{"formula": "pristine TiN(100) against an amorphous SiO2 surface carrying 4.1 OH groups per nm²", "case": "initial uptake of bis(ethylbenzene)molybdenum after the inhibitor acetic acid (100 Pa; a full layer wherever it stays), under 10 Pa of precursor", "xc": "transition-state theory on rev-vdW-DF2//r2SCAN+rVV10 (no better than guessing on published processes)", "remark": "this method missed its lab check on sticking probabilities; first steps on ideal surfaces, not a film's selectivity; one patch of a glass that a learned potential made; the slab has a lower form; this approach missed its lab check on selectivity; uptake on SiO2 is rough; uptake on TiN(100) is rough", "log10 of the uptake rate on TiN(100) over that on SiO2 (150 °C)": -20.2}